Calculations on Ti at the Σ13 (510)[001] symmetric tilt grain boundary in fcc Al (one solute atom per 1.22 nm²) with r2SCAN (remark: not checked against measurements; may depend on the cell's size) yield a free-surface segregation energy, ΔE_seg^FS, relative to substitutional solute in bulk Al, for the lowest-energy site on either fracture surface (negative = segregation favored) of 0.13 eV.